DFT results

low-density a-InGaZnO$_4$ (ρ = 4.75 g/cm³), O atom (of a hydroxyl; neighbours Zn at 1.91 Å (which has 3 O), Ga at 1.95 Å (4 O); H at 0.972 Å; 0.97 Å from the defect) at interstitial H (charge +1; as a hydroxyl; nearest metals Zn at 2.4 Å, Ga at 2.5 Å, Zn at 2.7 Å, Zn at 3.3 Å and Zn at 3.3 Å) by r2SCAN with a full core hole (remark: such values missed their lab check; a learned potential made the glass; includes a lasting rearrangement of the glass) -> shift of the onset of the O K-edge absorption (relative to the same atom without the defect) 1.75 eV, shift of the centroid of the O K-edge absorption (relative to the same atom without the defect) 0.83 eV